{"compound": "shorted capacitor of monoclinic (P21/c) Hf0.5Zr0.5O2 (001) between Si-ended CoSi2(001) electrodes", "system": "8 cation planes thick, ordered alloy, clamped to the polar phase's lattice, twofold axis a along the polar phase's long axis, fluorite-type CoSi2 strained to fit the film, abrupt single-domain model", "method": "RPBE on r2SCAN+rVV10 geometries", "remark": "not checked against measurements; the electrode is strained by up to 5.1%", "change in the capacitor's total energy on going from the polar film to this phase [meV per formula unit]": -71, "part of the energy relative to the polar capacitor that comes from the two interfaces and the field [J/m²]": 0.03}
{"compound": "tetragonal P42/nmc Hf₀.₅Zr₀.₅O₂ (100) film sandwiched between W(110) electrodes under short-circuit conditions", "system": "8 cation planes thick, ordered alloy, clamped to the polar phase's lattice, pseudocubic indices, fourfold axis in the plane along the polar phase's long axis, bcc W strained to fit the film, abrupt single-domain model", "method": "r2SCAN+rVV10", "remark": "not checked against measurements", "change in the capacitor's total energy on going from the polar film to this phase [meV per formula unit]": 66, "part of the energy relative to the polar capacitor that comes from the two interfaces and the field [J/m²]": 0.03}
{"compound": "shorted capacitor of monoclinic (P21/c) Hf0.5Zr0.5O2 (001) between Ti-ended TiN(111) electrodes", "system": "8 cation planes thick, ordered alloy, clamped to the polar phase's lattice, twofold axis a along the polar phase's long axis, rock-salt TiN strained to fit the film, abrupt single-domain model", "method": "RPBE on r2SCAN+rVV10 geometries", "remark": "not checked against measurements; the reference film became distorted at an interface", "change in the capacitor's total energy on going from the polar film to this phase [meV per formula unit]": -55, "part of the energy relative to the polar capacitor that comes from the two interfaces and the field [J/m²]": 0.18}
{"compound": "P42/nmc-phase ZrO₂(100) slab between two Ti-terminated TiN(111) contacts held at the same potential", "system": "8 cation planes thick, clamped to the polar phase's lattice, pseudocubic indices, fourfold axis in the plane along the polar phase's long axis, rock-salt TiN strained to fit the film, abrupt single-domain model", "method": "r2SCAN+rVV10", "remark": "not checked against measurements", "change in the capacitor's total energy on going from the polar film to this phase [meV per formula unit]": -2}